| Crystal | Space group | System | Method | Remark | Net spin on all the F atoms [electrons] | Net spin on all the Hf atoms [electrons] | Net spin on all the O atoms [electrons] | Net spin on all the Y atoms [electrons] |
|---|---|---|---|---|---|---|---|---|
| HfO2 | Pca21 | F on O's site next to Y on Hf's site, charge +1, spin 1/2, on the O site with 3 Hf at a mean 2.10 Å, about C1 symmetry | DD-PBE0 on HSE06 geometries | the electron may be partly the host's own | 0.00 | -0.03 | 1.04 | 0.00 |